carbon dioxide phase III
functional: OFR2
direction-averaged hole mass m_h (harmonic mean): 3.229 m_e

Al3CuSc2 (P3m1)
functional: N12
density of states N(E) averaged over approximately E_F ± 0.2 eV: 0.621 states/eV per atom

MoSe4Ta2Te2 (P3m1), +4.5% biaxial strain in the (0001) plane, other dimensions held
functional: r2SCAN+rVV10
average nearest-neighbor distance ⟨d_NN⟩: 2.675 Å
shortest bond length from Te to its first coordination sphere: 2.740 Å
longest Te–X distance (X = first-shell neighbor): 2.741 Å

indium monobismuthide (P4/nmm)
functional: r2SCAN+D3(BJ)
remark: doubtful
density of states N(E) averaged over approximately E_F ± 0.2 eV: 0.234 states/eV per atom
average Fermi velocity: 6.123 10⁵ m/s

Al2MoRh3 (P4/mmm), +0.75% uniaxial strain along [001]
functional: MACE-MPA-0 (machine-learned potential)
volume per atom: 13.9 A^3/atom

WSi (P4/nmm)
functional: HSE03
calculated E_g: 0.00 eV

MoSSe3Te2W2 (P1), P1 order with 46% unlike pairs
functional: HSE06+D3
mass per unit volume: 8.520 g/cm³
average nearest-neighbor distance ⟨d_NN⟩: 2.506 Å
a: 6.638 Å
b-axis lattice constant: 6.983 Å
lattice constant c: 8.768 Å

Mo3W (Fm-3m), at 5 GPa
functional: r2SCAN meta-GGA
Hill-averaged shear modulus G_H: 146.3 GPa
E_VRH: 378.5 GPa
elastic constant C11: 544.8 GPa
elastic constant C12: 186.1 GPa
elastic constant C44: 127.6 GPa
ν_H: 0.294